Computed values

According to PBEsol on HSE06 geometries, manganese at the gallium position adjacent to a gallium-site vacancy in GaN (charge +2, spin 5/2, about Cs symmetry, nucleus: Ga with 4 N at 1.93 to 1.95 Å, 5.17 Å from the atom with the most spin) (remark: a state with opposed spins is lower; the ground state is unsure; not a gapped ground state in this method) has a CQ(⁶⁹Ga) of 9.57 MHz and a site spin magnetisation (Voronoi-cell integration) of -0.001 electrons.

According to r2SCAN+rVV10, an O atom (in Cl2OV; bonded to V, and to Hf of the surface) of the adsorbed product of the step O-H* + VOCl3 → O-VOCl2* + HCl on hydroxylated (-111) face of monoclinic-phase HfO2 bearing 2.3 terminal and 2.3 bridging OH groups per square nanometer (adsorbed at an areal density of 0.76/nm²) (remark: the product may have lower forms) has an O-V bond distance of 1.66 angstrom, an adsorbate–surface O–Hf bond length of 2.15 angstrom and a height z (z = 0 at the top heavy atom of the adsorbate-free surface) of 0.4 angstrom.

At the r2SCAN+rVV10 level, tetragonal HfO2:Al,P (P42/nmc, 9.38% Al and 9.38% P relative to all cations) (stress-free, Hf26Al3P3O64 SQS supercell, one configuration) (remark: the tetragonal cell is distorted, and is tetragonal only on average; the cell is held, and may deform if free) shows an ω_eff of the polar phonons of 241 cm⁻¹.

At the DLPNO-CCSD(T)/CBS//B3LYP-D4 plus ωB97M-V/SMD solvation with no outer waters and a literature proton hydration energy level, the formation of [Sb(O2)(OH)5]²⁻(aq) and H⁺(aq) from [Sb(HO2)(OH)5]⁻(aq) (ligand, in any protonation state: peroxide) (remark: the same calculation in ωB97M-V/SMD missed its lab check; the method's mean absolute error on like measurements is 4.4 log units) shows a pKa (25 °C) of 19.6.

According to HSE06 ΔSCF on r2SCAN+rVV10 geometries, a surface Si atom (bonded to 3 N, and to F of the adsorbate; 0.4 Å below the adsorbate-free surface's top heavy atom) beside intact adsorbed CF4 on bare β-Si3N4(0001) (coverage 0.67 per nm²) (remark: its lab check passed, but had no case like this; the surface is metastable, as it has a lower form; at best metastable, as a reacted form is lower) has a Si 2p3/2 core ionization energy (relative to the vacuum level of the surface with no adsorbate, calibrated using one experimental peak) of 107.69 eV and a Si 2p3/2 CLS relative to the substrate component of 0.88 eV.

According to HSE06-D3(BJ)//r2SCAN+rVV10, the ligand transfer F* + BCl3 → Cl* + BFCl2, which hands Cl to a top Al atom (originally bonded to 2 O and 2 F) on fluorinated α-Al2O3(0001), with 10.2 F per nm² (1.37 nm² cell) (remark: r2SCAN+rVV10 missed its lab check on barriers; a lower path may exist; a more strongly bound state lies off this path; the starting site has a lower form) has an overall barrier height with desorption, max(Ej − Ei) for state j after state i of 0.29 eV.

According to r2SCAN on r2SCAN+rVV10 geometries, a C atom (in a molecule with no bond to the surface; bonded to H, O and C) of intact adsorbed benzaldehyde on Ru(0001), with a full layer of H in fcc hollows (coverage 0.99 per nm²) (remark: a charge-transfer final state, so the main line may lie higher) has a final-state Bader charge of C, including the core-hole charge of -0.19 e and a Bader electron gain ΔN of the adsorbate in response to core ionization (overestimates the transferred charge) of 0.86.

According to binary-encounter-Bethe (BEB) theory on G0W0 levels//ωB97X-D3(BJ), gaseous SnHF2 (name: difluorohydridotin) (remark: not checked against measurements) has an electron energy at the ionization cross section maximum of 90 eV.

At the HSE level, ruthenium at the zinc position in ordered Mg0.125Zn0.875Se [F-43m] (ordered alloy, Wyckoff 4b, NN: 4 Se, d_avg = 2.47 Å, Δμi = 0 vs. pure elements) (remark: a hybrid suits this metal reservoir poorly; not checked against measurements) shows a defect formation energy E^f for a mid-gap Fermi level of 2.83 eV, an equilibrium charge state for a mid-gap Fermi level of 0.00 e, an energy of formation for net charge +2 with the electron chemical potential at the VBM of 1.62 eV, an energy of formation for net charge +1 with the electron chemical potential at the VBM of 2.02 eV, an energy of formation for net charge 0 with the electron chemical potential at the VBM of 2.83 eV and an energy of formation for net charge -1 with the electron chemical potential at the VBM of 4.71 eV.

According to HSE06 on r2SCAN+rVV10 geometries, Pca2₁ HfO2 with 12.5% Ce on the cation sites (uniform switching with polar-spacer interchange, (001) film, ε_biax = 0%, one quasirandom Hf28Ce4O64 cell) has a theoretical E_gap (at the transition state) of 4.1 eV.

According to one-shot HSE06 on r2SCAN+rVV10 orbitals and geometries, a free-standing rutile (P42/mnm) TiO2(110) slab with 6 cation layers (1 La (on Ti) + 1 H (interstitial) per 38 Å² 2×1 cell, clean faces, dopants at the film centre) (remark: not checked against measurements; the k-mesh can miss a band edge) has an ionization energy of the surface with the higher vacuum level of 8.47 eV and an ionisation energy I measured to the lower of the slab's two vacuum levels of 6.68 eV.

At the r2SCAN+rVV10 level, a hexagonal wurtzite Al0.67Sc0.33N(0001) slab between the Si-terminated (111) surfaces of two CoSi2 electrodes shorted together (8 cation planes thick, ordered alloy with zigzag chains of the rarer cation, fluorite-type CoSi2 strained to fit the film, abrupt single-domain model, polarized from bottom to top, with one N vacancy in the outermost layer at the top interface, one per 83 Å², neutral cell, planes counted from the interface that the polarization points away from) (remark: not checked against measurements; an electrode reconstructed) shows a mean net Bader charge on the cations of cation layer 1 of 2.21 e, a mean net Bader charge on the cations of cation layer 2 of 2.23 e, a mean net Bader charge on the cations of cation layer 3 of 2.23 e, a mean net Bader charge on the cations of cation layer 4 of 2.23 e, a mean net Bader charge on the cations of cation layer 5 of 2.23 e and a mean net Bader charge on the cations of cation layer 6 of 2.23 e.

At the PBE0-D3(BJ)/SMD//B3LYP-D4 level, the aqueous cleavage of the Si-O bond of Si-OH at a corner of the cube Si8O12, whose other corners bear H (a cluster model of SiO2) by acid hydrolysis with H3O⁺ (1 M etchant, 3 more waters treated explicitly, associative channel) (remark: this method missed its lab check; probably too high, as the hydronium must stay beside the bond) shows a ΔG of the reactant complex vs. separated reactants (25 °C) of 30.5 kJ mol⁻¹, a G(TS1) − ΣG(isolated reactants) at 25 °C (Si–O bond formation and 2 H transfers) of 90.4 kJ mol⁻¹, a free energy ΔG of the reaction intermediate referenced to infinitely separated reactants (adduct, 25 °C) of 83.3 kJ mol⁻¹, a Gibbs free energy of TS2 (Si–O bond cleavage with 2 H transfers) relative to the separated reactants at 25 °C of 94.5 kJ mol⁻¹ and a G_rel of the product complex (25 °C, reference: infinitely separated reactants) of 31.8 kJ mol⁻¹.

At the DFT-LDA level, tetragonal (P42/nmc) Hf0.5Zr0.5O2 with N on 3.12% of the anion sites and compensating vacancies on 1.56% of the O sites (clamped to the polar phase's (001) plane at 0% biaxial strain, in its own lowest orientation, one quasi-random Hf16Zr16O61N2 cell) (remark: the same calculation in r2SCAN+rVV10 missed its lab check) shows an energy relative to the polar orthorhombic Pca2_1 film of 28.3 meV per formula unit.

At the CCSD(T) with measured sublimation enthalpies and rev-vdW-DF2's formation energy of the solid level, the reaction ScCp2Cl(g) + 1/2 Si2H6(g) → ScSi(s) + 2 CpH(g) + HCl(g) shows a ΔH_rxn(298 K) of 2.56 eV.

At the DD-PBE0 on HSE06 geometries level, magnesium at the gallium position adjacent to magnesium at the gallium position in β-Ga2O3 [C2/m] (charge +1, spin 3/2, on the Ga site with 6 O at a mean 2.00 Å and the Ga site with 6 O at a mean 2.00 Å, about C1 symmetry, nucleus: Ga with 4 O at 1.80 to 1.91 Å, 1.91 Å from the atom with the most spin) (remark: the isotropic part lacks core polarization) shows an isotropic hyperfine parameter a(⁶⁹Ga) of -26.5 MHz and an anisotropic part (A∥ − a_iso)/2 of the ⁶⁹Ga hyperfine interaction of 0.74 MHz.

At the r²SCAN level, zinc at the aluminum position adjacent to a nitrogen-site vacancy in AlN (μ_tot(q = -1) = 1 μB, μ_tot(q = -2) = 0 μB) (remark: one charge would lose its carrier to a band; this method missed its lab check) shows a (-1/-2) charge transition level above the VBM of 4.92 eV and a (-1/-2) charge transition level below the CBM of -0.01 eV.

According to ωB97M-V/C-PCM//B3LYP-D4, the aqueous cleavage of the Si-O bond of Si(CH2CH2CF3)(CH3)2-OSiH3 (a cluster model of a silylated oxide or low-k film) by acid hydrolysis with H3O⁺ (3 further explicit waters, etchant at 1 mol/L, an alternative to the lowest path found, direct path with no adduct) (remark: this method missed its lab check; probably too high, as the hydronium must stay beside the bond) has a Gibbs free energy barrier at 25 °C (largest rise from the reactants or any preceding minimum) of 113.0 kJ mol⁻¹.

According to LAK on r2SCAN geometries, a Zn atom (bonded to 4 O at 1.85 to 2.37 Å) in gallium zinc oxide (amorphous, 1 Ga per 5 Zn) (melt-quench model no. 6, without defects) (remark: such values missed their lab check; a learned potential made the glass) has a ⁶⁷Zn quadrupolar coupling constant C_Q of -40.4 MHz.

At the r²SCAN level, an extra Nb atom in amorphous MoN (relaxed from the largest voids, mean over sites) (remark: a learned potential made the glass) shows a net atomic charge of Nb from Bader analysis, saddle point of the easiest hop of 1.82 e, a volume enclosed by the zero-flux surfaces around Nb at the lowest-barrier hop's saddle point of 11.7 Å³, a Nb magnetic moment at the saddle point of the easiest hop of 0 μB and a nearest-neighbour distance of Nb at the saddle point of the lowest-barrier hop of 2.00 angstrom.

At the PBEsol on HSE06 geometries level, titanium at the hafnium position adjacent to a silicon-site vacancy in hafnon (HfSiO4) (charge -3, spin 1/2, about Cs symmetry, nucleus: O with 1 Si at 1.62 Å and 2 Hf at 2.26 to 2.27 Å, 2.21 Å from the atom with the most spin) shows a ¹⁷O A_iso of -73.9 MHz, an electron–nuclear dipolar coupling constant T for ¹⁷O (A∥ = A_iso + 2T) of -17.5 MHz, a ¹⁷O quadrupolar coupling constant CQ of -4.09 MHz and a site spin magnetisation (Voronoi-cell integration) of 0.111 electrons.

At the r2SCAN ΔSCF level, aluminum at the zinc position adjacent to a hydrogen interstitial in ZnSe (charge 0, atom: Al with 1 H at 1.62 Å and 4 Se at 2.44 to 2.79 Å, part of the defect) (remark: such values missed their lab check, which had only other elements) shows an Al 2p core-level binding energy shift relative to substitutional Al on the Zn site in charge state +1 of -1.07 eV, an initial-state contribution to the Al 2p core-level shift relative to substitutional Al on the Zn site in charge state +1 of -1.08 eV and a final-state contribution to the Al 2p core-level shift relative to Al on the Zn site in charge state +1 of 0.01 eV.

At the GGA-PBEsol level, the band of the antisymmetric As-H stretch of AsH2 bonded to Si (one mode per cell) at the reacting site after the step AsH3(g) → AsH2* + H* (at an adatom and the nearest rest atom (bare Si and bare Si)) on 2×2 adatom structure of clean Si(111) (cell area 1.5 nm²) (remark: the product may have lower forms) shows a ν̃_harm of 2115 cm⁻¹.

At the r²SCAN level, substitutional Ru on W sites at the (114)[1-10] symmetric tilt grain boundary of C11b-WSi2 (solute on the W site 2.5 Å away from the interface plane, boundary area of 0.82 nm² per solute atom) (remark: not checked against measurements) shows a segregation energy E_seg (zero: solute substituting in bulk WSi2, negative: bound) of -0.65 eV.